DFT results

When SiGe5N8 [R-3m, rhombohedral] is calculated with HSE06@PBE, the calculated band gap is 3.40 eV.
When CuAuSn [I4/mmm, tetragonal] is calculated with LDA, the calculated band gap is 0.00 eV.
We ran GGA-PBE on a two-dimensional structure of Si4H (with Cl for the outermost H) and found that its calculated band gap is 0.88 eV.
When wurtzite cadmium selenide (10-10) [P63mc, hexagonal] (7.4 Å film) is calculated with HSE06@PBE, the calculated band gap is 2.13 eV. In experiments on bulk CdSe (hexagonal, P63mc), the band gap is 1.7 eV.